Crystal; Symmetry; Functional; Result
trigonal Li5I4Br; P3m1; r2SCAN+rVV10; "average Bader volume of Li 4.1 Å3; average Bader volume of I 58.2 Å3; average Bader volume of Br 48.8 Å3"
C9H9NNaO7PS; P-1; r2SCAN+rVV10 shifted to the HSE06 gap; "direct-transition absorption onset at α = 1 × 10⁴ cm⁻¹ 2.78 eV; computed excess of the optical onset over the energy gap 0.01 eV; direct-transition absorption onset at α = 10 × 10⁴ cm⁻¹ 3.32 eV; linear absorption coefficient (direct transitions, 589 nm) 0.00 per μm; ideal solar cell efficiency for a 0.5 μm thick absorber with direct absorption only 7.4 %"
monoclinic CuNiGe2O6; C2/c; r2SCAN+U shifted to the HSE06 gap; "direct-transition absorption onset at α = 1 × 10⁴ cm⁻¹ 3.64 eV; computed excess of the optical onset over the energy gap 0.12 eV; direct-transition absorption onset at α = 10 × 10⁴ cm⁻¹ 5.05 eV; linear absorption coefficient (direct transitions, 589 nm) 0.00 per μm; ideal solar cell efficiency for a 0.5 μm thick absorber with direct absorption only 0.6 %"
orthorhombic ZrMnSi; Pnma; r2SCAN meta-GGA; "abs(CQ) for Mn 13.3 MHz; highest zero-field quadrupole resonance frequency of the Mn nuclei 3.58 MHz; electric field gradient (EFG) Vzz at silicon nuclei 1.35 ×10²¹ V/m²; quadrupole asymmetry parameter for silicon 0.42"
Mg2AlPaS6; R3; r2SCAN+SOC; "valence-band spin splitting 92 meV; conduction-band spin splitting Δc 9 meV; conduction-band spin-splitting coefficient α 0.10 eV Å"
SrCaCu; Cmcm; r2SCAN meta-GGA; "hyperbolic window width 0.00 eV; mean ε2 over 800–2500 nm (interband only, no Drude term) 25"
monoclinic Y3Ni4Ga2; C2/m; r2SCAN meta-GGA; "stiffness coefficient c11 135 GPa; stiffness coefficient c12 75.1 GPa; stiffness coefficient c13 76.1 GPa; stiffness coefficient c22 180 GPa; stiffness coefficient c23 86.9 GPa; stiffness coefficient c33 154 GPa"
monoclinic BaAgBiTe3; P21/m; HSE06 hybrid DFT; "computed smallest direct gap 1.39 eV; computed band gap with SOC 0.53 eV; computed minimum direct band gap with spin-orbit coupling 0.62 eV"
tetragonal TiMoZn2; P4/mmm; r2SCAN meta-GGA; mean ε2 over 800–2500 nm (interband only, no Drude term) 33
monoclinic RbCoRhSe3; P21/m; r2SCAN meta-GGA; splitting between the top valence band and the next same-spin band 0.05 eV
CuScOS; R-3m; r2SCAN meta-GGA; "stiffness coefficient c11 201 GPa; stiffness coefficient c12 107 GPa; stiffness coefficient c13 92.1 GPa; stiffness coefficient c33 218 GPa; stiffness coefficient c44 71.3 GPa; stiffness coefficient c14 -6.7 GPa"
triclinic C10H14B2Cl4CuN2O4; P-1; r2SCAN+rVV10; ⟨q_Bader⟩(Cl) -0.65 e